DFT results

PET-MAD-S 1.6 (machine-learned potential) gives yttrium disilicide [#191] (+1.6% strain along the [0001] axis, no transverse cell relaxation) a strain energy of 2.186 meV per atom and a uniaxial tensile stress (negative in compression) of 2.249 GPa. PET-OMat-S (machine-learned potential) predicts that Pt$_{2}$NiCuAl$_{2}$ [#160] (under +2.25% shear between [1$\bar{1}$00] and [11$\bar{2}$0]) has a strain energy of 0.319 meV per atom and a shearing stress of 0.239 GPa. HSE gives ordered Ge$_{0.25}$Sn$_{0.625}$Si$_{0.125}$ [#35] ((001)-plane biaxial strain: -3%) a strain energy of 18.25 meV per atom and a direction-averaged in-plane stress σ$_{ip}$ (positive for tension) of -3.258 GPa. GGA-PBEsol gives InCdGaF$_{6}$ [#149] ((0001)-plane biaxial strain: +2.4%) a strain energy of 5.400 meV per atom and a direction-averaged in-plane stress σ$_{ip}$ (positive for tension) of 2.165 GPa. PET-OMAD-S (machine-learned potential) gives Cr$_{4}$Ru [#87] ((001)-plane biaxial strain: +1%) a strain energy of 3.207 meV per atom and a direction-averaged in-plane stress σ$_{ip}$ (positive for tension) of 4.380 GPa. CHGNet 0.3.0 (machine-learned potential) predicts that molybdenum trisulfide [#74] ((001)-plane biaxial strain: +1%) has a strain energy of 1.513 meV per atom and a direction-averaged in-plane stress σ$_{ip}$ (positive for tension) of 1.404 GPa. r²SCAN gives GaIn4P2As3 [Imm2] (+2% biaxial strain in the (001) plane) a strain energy of 5.688 meV per atom and a direction-averaged in-plane stress σ$_{ip}$ (positive for tension) of 1.702 GPa. GFN1-xTB (tight binding) gives ruthenium dioxide [#136] (-2.25% (001) biaxial strain, out-of-plane dimension fixed) a strain energy of 12.59 meV per atom and a direction-averaged in-plane stress σ$_{ip}$ (positive for tension) of -9.478 GPa. mBEEF predicts that ordered Mg$_{0.25}$Cd$_{0.75}$S [#160] (-4.5% (10$\bar{1}$0) biaxial strain, out-of-plane dimension fixed) has a strain energy of 47.79 meV per atom and a direction-averaged in-plane stress σ$_{ip}$ (positive for tension) of -6.974 GPa. PET-OMAD-S (machine-learned potential) predicts that 2H-gallium phosphide ((10$\bar{1}$0)-plane biaxial strain: +3.6%) has a strain energy of 25.16 meV per atom and a direction-averaged in-plane stress σ$_{ip}$ (positive for tension) of 5.309 GPa. PET-OMAD-S (machine-learned potential) gives Mo2Si [I4/mcm] (+3.6% shear strain between [100] and [001]) a strain energy of 7.793 meV per atom and a shearing stress of 4.912 GPa. LDA predicts that B$_{4}$P$_{3}$N [#44] ((010)-plane biaxial strain: +3%) has a strain energy of 44.56 meV per atom and a direction-averaged in-plane stress σ$_{ip}$ (positive for tension) of 15.94 GPa. WC gives GeSi2 [P-3m1] (-0.5% biaxial strain in the (0001) plane) a strain energy of 0.686 meV per atom and a direction-averaged in-plane stress σ$_{ip}$ (positive for tension) of -1.035 GPa. PET-MAD-S 1.6+D3(BJ) (machine-learned potential) predicts that InSiS$_{3}$ [#162] ((0001)-plane biaxial strain: +1%) has a strain energy of 2.053 meV per atom and a direction-averaged in-plane stress σ$_{ip}$ (positive for tension) of 1.500 GPa. MEAM (force field) gives α-Ti [P63/mmc] (+1% uniaxial strain along [11-20]) a strain energy of 0.647 meV per atom and a uniaxial tensile stress (negative in compression) of 1.164 GPa. r²SCAN gives ordered BaS$_{0.25}$Se$_{0.75}$ [#65] ((100)-plane biaxial strain: +2.4%) a strain energy of 9.424 meV per atom and a direction-averaged in-plane stress σ$_{ip}$ (positive for tension) of 1.706 GPa. GGA-PBEsol gives K$_{3}$F$_{2}$Br [#71] (uniaxially strained by +3% along [100]) a strain energy of 1.430 meV per atom and a uniaxial tensile stress (negative in compression) of 0.606 GPa. r2SCAN+SOC gives HfNb$_{2}$N [#129] (+3% (001) biaxial strain, out-of-plane dimension fixed) a strain energy of 35.25 meV per atom and a direction-averaged in-plane stress σ$_{ip}$ (positive for tension) of 11.49 GPa. LDA gives ordered Ge$_{0.125}$Si$_{0.875}$ [#115] (+4.5% (001) biaxial strain, out-of-plane dimension fixed) a strain energy of 50.27 meV per atom and a direction-averaged in-plane stress σ$_{ip}$ (positive for tension) of 8.126 GPa. PET-OMat-S+D3(BJ) (machine-learned potential) predicts that ordered In$_{0.75}$Ga$_{0.25}$Se$_{0.5}$S$_{0.5}$ [#160] (uniaxially strained by +1.5% along [11$\bar{2}$0]) has a strain energy of 1.067 meV per atom and a uniaxial tensile stress (negative in compression) of 0.899 GPa. PET-OMat-S+D3(BJ) (machine-learned potential) gives ordered Rb$_{0.5}$K$_{2.5}$P [#156] ((0001)-plane biaxial strain: -0.75%) a strain energy of 0.474 meV per atom and a direction-averaged in-plane stress σ$_{ip}$ (positive for tension) of -0.303 GPa. r²SCAN gives In$_{2}$C$_{3}$N$_{6}$ [#12] (uniaxially strained by +1.5% along [100]) a strain energy of 0.458 meV per atom and a uniaxial tensile stress (negative in compression) of 0.880 GPa. r²SCAN predicts that pyrite-type zinc peroxide (-4.5% (001) biaxial strain, out-of-plane dimension fixed) has a strain energy of 53.57 meV per atom and a direction-averaged in-plane stress σ$_{ip}$ (positive for tension) of -22.30 GPa. GGA-PBEsol predicts that ordered Ga$_{0.25}$Al$_{0.75}$N [#215] ((001)-plane biaxial strain: +0.75%) has a strain energy of 0.898 meV per atom and a direction-averaged in-plane stress σ$_{ip}$ (positive for tension) of 1.947 GPa.